{"formula": "ScInS2", "sg": "P63/mmc", "xc": "HSEsol", "calculated smallest direct gap [eV]": 2.186, "harmonic average of the effective mass of holes over crystal directions [m_0]": 0.286}
{"formula": "CaBiO2I", "sg": "Cmcm", "case": "(110) surface, 20.9 Å film", "xc": "HSE12", "calculated smallest direct gap [eV]": 4.250}
{"formula": "RbSbTe₂(112̄0) surface", "sg": "R3m, rhombohedral", "case": "thickness t = 6.7 Å", "xc": "DFT-HSE06", "calculated smallest direct gap [eV]": 1.265}
{"formula": "Sr₅N₂Se₂(100) surface", "sg": "C2/m, monoclinic", "case": "thickness t = 11.5 Å", "xc": "DFT-HSE06", "calculated smallest direct gap [eV]": 1.723}